Simulation summary

Q: What does DFT-r2SCAN give for a neutral C monovacancy (V_C) (site 2 of 4) in NbSi₃C₄ in P3m1 (periodic cell with 32 atoms)?
A: The mean radial displacement of the defect's first coordination shell (positive outward) is 0.006 Å and the maximum displacement of a host atom from its unrelaxed position is 0.371 Å.

Q: What does DFT-r2SCAN give for a neutral Zr monovacancy (V_Zr) in ZrOSe in P4/nmm (periodic cell with 24 atoms)?
A: The mean radial displacement of the defect's first coordination shell (positive outward) is 0.224 Å and the maximum displacement of a host atom from its unrelaxed position is 0.224 Å.

Q: What does DFT-PBEsol give for a neutral La monovacancy (V_La) in hexagonal La₂O₃ in P3̄m1 (+1.5% biaxial strain in the (0001) plane, 30-atom supercell)?
A: The mean radial displacement of the defect's first coordination shell (positive outward) is 0.328 Å and the maximum displacement of a host atom from its unrelaxed position is 0.867 Å.

Q: What does DFT-PBE give for a neutral O monovacancy (V_O) (site 6 of 6) in MgZnO₂ in Amm2 (periodic cell with 24 atoms)?
A: The mean radial displacement of the defect's first coordination shell (positive outward) is -0.025 Å and the maximum displacement of a host atom from its unrelaxed position is 0.542 Å.

Q: What does rev-vdW-DF2 give for a neutral Se-on-W antisite (site 1 of 3) in W3MoSSe7 in P3m1 (36-atom cell)?
A: The mean radial displacement of the defect's first coordination shell (positive outward) is 0.139 Å and the maximum displacement of a host atom from its unrelaxed position is 0.223 Å.

Task: estimate the DFT-PBE result for a neutral Sc vacancy (site 2 of 2) in Y3Sc2AlN6 in P3m1 (36-atom cell).
Answer: mean radial displacement of the defect's first coordination shell (positive outward) 0.172 Å and maximum displacement of a host atom from its unrelaxed position 0.176 Å

Q: What does DFT-PBE give for a neutral Ti monovacancy (V_Ti) in NiTi in P2₁/m (-1.5% biaxial strain in the (010) plane, 24-atom supercell)?
A: The mean radial displacement of the defect's first coordination shell (positive outward) is -0.037 Å and the maximum displacement of a host atom from its unrelaxed position is 0.210 Å.

Task: estimate the DFT-PBEsol result for a neutral N monovacancy (V_N) (next to 6 Y) in Y₂ScInN₄ in R3m (periodic cell with 32 atoms).
Answer: mean radial displacement of the defect's first coordination shell (positive outward) 0.056 Å and maximum displacement of a host atom from its unrelaxed position 0.063 Å

Task: estimate the DFT-PBEsol result for a neutral Ga vacancy in GaAl2PAs2 in P3m1 (24-atom cell).
Answer: mean radial displacement of the defect's first coordination shell (positive outward) -0.168 Å and maximum displacement of a host atom from its unrelaxed position 0.187 Å

Q: What does DFT-PBEsol give for neutral Al on the B site (Al_B) in Al₃BN₄ in P4̄2m (+2.4% biaxial strain in the (001) plane, 32-atom supercell)?
A: The mean radial displacement of the defect's first coordination shell (positive outward) is 0.226 Å and the maximum displacement of a host atom from its unrelaxed position is 0.226 Å.

Q: What does DFT-r2SCAN give for a neutral Cd vacancy in CdHgSSe in R3m (28-atom cell)?
A: The mean radial displacement of the defect's first coordination shell (positive outward) is -0.227 Å and the maximum displacement of a host atom from its unrelaxed position is 0.239 Å.

Task: estimate the DFT-PBE result for a neutral Hf vacancy (site 1 of 3) in Hf3TiN4 in Pmm2 (32-atom cell).
Answer: mean radial displacement of the defect's first coordination shell (positive outward) 0.082 Å and maximum displacement of a host atom from its unrelaxed position 0.098 Å

Task: estimate the DFT-r2SCAN result for a neutral Ge-on-Mo antisite (next to 3 Ge and 7 Si) in W2Mo2Ge3Si5 in Pm (24-atom cell).
Answer: mean radial displacement of the defect's first coordination shell (positive outward) 0.063 Å and maximum displacement of a host atom from its unrelaxed position 0.178 Å

Q: What does DFT-PBE give for a neutral C monovacancy (v_C) in V₃CN₂ in P3̄m1 (periodic cell with 24 atoms)?
A: The mean radial displacement of the defect's first coordination shell (positive outward) is 0.093 Å and the maximum displacement of a host atom from its unrelaxed position is 0.107 Å.

Task: estimate the DFT-PBEsol result for a neutral Y monovacancy (V_Y) (site 1 of 2) in SmY in P6̄m2 (periodic cell with 32 atoms).
Answer: mean radial displacement of the defect's first coordination shell (positive outward) -0.034 Å and maximum displacement of a host atom from its unrelaxed position 0.075 Å

Task: estimate the DFT-PBEsol result for a neutral Mo monovacancy (V_Mo) (site 1 of 2) in MoN in P6₃/mmc (periodic cell with 32 atoms).
Answer: mean radial displacement of the defect's first coordination shell (positive outward) 0.029 Å and maximum displacement of a host atom from its unrelaxed position 0.166 Å

Task: estimate the DFT-PBE result for the neutral vacancy (V_Ge) (site 1 of 2) in 4H-Ge in P6₃/mmc (-3% biaxial strain in the (0001) plane, 32-atom supercell).
Answer: mean radial displacement of the defect's first coordination shell (positive outward) -0.430 Å and maximum displacement of a host atom from its unrelaxed position 0.438 Å

Q: What does DFT-PBEsol give for a neutral Ti monovacancy (v_Ti) in TiVCu₃In₃ in P4mm (periodic cell with 32 atoms) (remark: doubtful)?
A: The mean radial displacement of the defect's first coordination shell (positive outward) is -0.068 Å and the maximum displacement of a host atom from its unrelaxed position is 0.282 Å.

Q: What does DFT-PBEsol give for a neutral Ta vacancy in TaWN2 in Imm2 (32-atom cell)?
A: The mean radial displacement of the defect's first coordination shell (positive outward) is 0.049 Å and the maximum displacement of a host atom from its unrelaxed position is 0.087 Å.

Q: What does DFT-PBE give for neutral Cd on the Te site (Cd_Te) (site 2 of 2) in Cd₂SeTe in R3m (periodic cell with 32 atoms)?
A: The mean radial displacement of the defect's first coordination shell (positive outward) is 0.040 Å and the maximum displacement of a host atom from its unrelaxed position is 0.182 Å.

Task: estimate the PBE+D3(BJ) result for neutral Nb on the Te site (Nb_Te) in NbWSe₃Te in P3m1 (periodic cell with 24 atoms).
Answer: mean radial displacement of the defect's first coordination shell (positive outward) -0.075 Å and maximum displacement of a host atom from its unrelaxed position 0.200 Å

Q: What does DFT-PBE give for a neutral Ge monovacancy (V_Ge) (site 2 of 3) in Ge₃Si in R3̄m (+1% biaxial strain in the (0001) plane (cubic {111}), 32-atom supercell)?
A: The mean radial displacement of the defect's first coordination shell (positive outward) is -0.151 Å and the maximum displacement of a host atom from its unrelaxed position is 0.281 Å.

Q: What does PBE+D3(BJ) give for a neutral Sb monovacancy (V_Sb) (site 3 of 3) in BiSb₃SeTe₅ in Cm (periodic cell with 30 atoms)?
A: The mean radial displacement of the defect's first coordination shell (positive outward) is -0.039 Å and the maximum displacement of a host atom from its unrelaxed position is 0.125 Å.

Q: What does DFT-PBEsol give for a neutral Zn monovacancy (V_Zn) in Mg₃Zn₂O₅ in R3̄m (periodic cell with 40 atoms)?
A: The mean radial displacement of the defect's first coordination shell (positive outward) is 0.100 Å and the maximum displacement of a host atom from its unrelaxed position is 0.127 Å.